First-principles data

With DFT-r2SCAN, we obtain for Al on La's site next to interstitial H in hexagonal La2O3 in P-3m1 (in its lowest form at each charge) (remark: not checked against measurements) a lowest principal value of the elastic dipole (positive if it expands the crystal) (charge -1, Fermi level at the valence band top) of -7.0 eV, a middle principal value of the elastic dipole (positive if it expands the crystal) (charge -1, Fermi level at the valence band top) of -4.9 eV and a highest principal value of the elastic dipole (positive if it expands the crystal) (charge -1, Fermi level at the valence band top) of 0.9 eV.
Calculations on B_Si–v_O in alpha-quartz SiO₂ (lowest-energy structure taken separately for each charge) with DFT-r2SCAN (remark: the supercell may bias an open shell's anisotropy; not checked against measurements) yield a lowest principal value of the elastic dipole (positive if it expands the crystal) (charge 0) of -3.2 eV, a middle principal value of the elastic dipole (positive if it expands the crystal) (charge 0) of -2.8 eV and a highest principal value of the elastic dipole (positive if it expands the crystal) (charge 0) of 0.3 eV.
With DD-r2SCAN, we obtain for Te on O's site in beta-Ga2O3 in C2/m (in its lowest form at each charge) (remark: not checked against measurements) a lowest principal value of the elastic dipole (positive if it expands the crystal) (charge 0) of 25.3 eV, a middle principal value of the elastic dipole (positive if it expands the crystal) (charge 0) of 26.2 eV and a highest principal value of the elastic dipole (positive if it expands the crystal) (charge 0) of 36.5 eV.
With DFT-HSE06, we obtain for Hᵢ–Oᵢ in monoclinic HfO₂ (lowest-energy structure taken separately for each charge) (remark: not checked against measurements) a lowest principal value of the elastic dipole (positive if it expands the crystal) (charge +1, Fermi level at the valence band top) of 1.7 eV, a middle principal value of the elastic dipole (positive if it expands the crystal) (charge +1, Fermi level at the valence band top) of 5.5 eV and a highest principal value of the elastic dipole (positive if it expands the crystal) (charge +1, Fermi level at the valence band top) of 9.4 eV.
With DD-r2SCAN, we obtain for B_C–Oᵢ in 4H-SiC (lowest-energy structure taken separately for each charge) (remark: not checked against measurements) a lowest principal value of the elastic dipole (positive if it expands the crystal) (charge -1, Fermi level at the valence band top) of 12.8 eV, a middle principal value of the elastic dipole (positive if it expands the crystal) (charge -1, Fermi level at the valence band top) of 13.9 eV and a highest principal value of the elastic dipole (positive if it expands the crystal) (charge -1, Fermi level at the valence band top) of 36.8 eV.
With DFT-HSE06, we obtain for a Li_Al center in w-AlN (lowest-energy structure taken separately for each charge) (remark: not checked against measurements) a lowest principal value of the elastic dipole (positive if it expands the crystal) (charge -2, Fermi level at the valence band top) of -8.1 eV, a middle principal value of the elastic dipole (positive if it expands the crystal) (charge -2, Fermi level at the valence band top) of 13.4 eV and a highest principal value of the elastic dipole (positive if it expands the crystal) (charge -2, Fermi level at the valence band top) of 13.4 eV.
Calculations on an Agᵢ center in wurtzite GaN in P6₃mc, #186 (lowest-energy structure on the migration pathway) with DFT-PBEsol (remark: a rival form or path lies close; not checked against measurements) yield a lowest principal value of the elastic dipole (positive if it expands the crystal) (charge +1, Fermi level at the valence band top) of 21.5 eV, a middle principal value of the elastic dipole (positive if it expands the crystal) (charge +1, Fermi level at the valence band top) of 23.0 eV and a highest principal value of the elastic dipole (positive if it expands the crystal) (charge +1, Fermi level at the valence band top) of 25.6 eV.
Calculations on interstitial Si in HfZrO4 in Pc (an ordered alloy, in the lowest form on its migration path) with DFT-r2SCAN (remark: a rival form or path lies close; not checked against measurements) yield a lowest principal value of the elastic dipole (positive if it expands the crystal) (charge +4, Fermi level at the valence band top) of 10.0 eV, a middle principal value of the elastic dipole (positive if it expands the crystal) (charge +4, Fermi level at the valence band top) of 18.6 eV and a highest principal value of the elastic dipole (positive if it expands the crystal) (charge +4, Fermi level at the valence band top) of 43.3 eV.
Calculations on a v_Ge center in alpha-quartz GeO₂ in P3₁21, #152 (lowest-energy structure taken separately for each charge) with DFT-r2SCAN (remark: depends on the cell's size; not checked against measurements) yield a lowest principal value of the elastic dipole (positive if it expands the crystal) (charge 0) of -20.4 eV, a middle principal value of the elastic dipole (positive if it expands the crystal) (charge 0) of 2.7 eV and a highest principal value of the elastic dipole (positive if it expands the crystal) (charge 0) of 6.2 eV.
Calculations on Ca on Al's site in alpha-Al2O3 in R-3c (in its lowest form at each charge) with DFT-r2SCAN (remark: the supercell may bias an open shell's anisotropy; not checked against measurements) yield a lowest principal value of the elastic dipole (positive if it expands the crystal) (charge 0) of 16.2 eV, a middle principal value of the elastic dipole (positive if it expands the crystal) (charge 0) of 20.0 eV and a highest principal value of the elastic dipole (positive if it expands the crystal) (charge 0) of 23.5 eV.
Calculations on In_Si–v_Si in c-Si (lowest-energy structure taken separately for each charge) with DD-r2SCAN yield a lowest principal value of the elastic dipole (positive if it expands the crystal) (charge 0) of -17.1 eV, a middle principal value of the elastic dipole (positive if it expands the crystal) (charge 0) of -5.4 eV and a highest principal value of the elastic dipole (positive if it expands the crystal) (charge 0) of 0.9 eV.
With DD-r2SCAN, we obtain for an O_C center in diamond (C) (lowest-energy structure taken separately for each charge) a lowest principal value of the elastic dipole (positive if it expands the crystal) (charge -1, Fermi level at the valence band top) of -3.9 eV, a middle principal value of the elastic dipole (positive if it expands the crystal) (charge -1, Fermi level at the valence band top) of 17.4 eV and a highest principal value of the elastic dipole (positive if it expands the crystal) (charge -1, Fermi level at the valence band top) of 28.8 eV.